Sr2Rh4GeSb3 (space group P-4m2, no. 115) by r²SCAN -> ⟨V_Bader⟩(Sr) 18.3 Å^3, ⟨V_Bader⟩(Rh) 21.8 Å^3, ⟨V_Bader⟩(Ge) 18.6 Å^3, ⟨V_Bader⟩(Sb) 23.5 Å^3
Bi2CuO4 (copper bismuthate) (space group I4cm, no. 108) by r²SCAN -> total magnetic moment per atom 0.00 μB/atom
Zr4CuAl (space group I422) by r²SCAN -> compression modulus 109 GPa
Y6AsP3S2 (space group C2/m) by r²SCAN -> compression modulus 91 GPa
C6H10N8O12Sr (space group C2/c, no. 15) by r²SCAN+rVV10 shifted to the HSE06 gap -> lowest photon energy with direct absorption coefficient α_dir ≥ 1 μm⁻¹ 3.03 eV, calculated E_onset − Eg 0.05 eV, lowest photon energy with direct absorption coefficient α_dir ≥ 10 μm⁻¹ 3.15 eV, direct contribution to the absorption coefficient at 589 nm 0.00 per μm, theoretical maximum power conversion efficiency of a 0.5 μm thick solar cell from direct absorption 4.1 %
KSi (potassium silicide) (space group I41/acd, no. 142) by r²SCAN -> modulus of rigidity 11.5 GPa, modulus of elasticity 28.7 GPa, Poisson's ratio (μ) 0.25, D_calc 1.85 g/cm3, inverse volume compressibility 18.8 GPa, universal anisotropy index (5G_V/GR + KV/KR − 6) 0.06
BaFeH2P3O11 (space group P1, no. 1) by r²SCAN+U -> electron occupation of the 5p subshell per barium atom 6.0, normalized first moment of the occupied Ba 5p projected density of states about the VBM -10.13 eV, electron occupation of the 3d subshell per iron atom 5.6, normalized first moment of the occupied Fe 3d projected density of states about the VBM -5.75 eV, electron occupation of the 1s subshell per hydrogen atom 0.4, normalized first moment of the occupied H 1s projected density of states about the VBM -7.71 eV
CsPbHoBr6 (space group P312, no. 149) by r²SCAN+rVV10 (remark: 4f levels left out) -> convex hull distance ΔE_hull 46 meV per atom, D_calc 4.41 g/cm3, formation enthalpy with spin-orbit coupling -1.719 eV atom⁻¹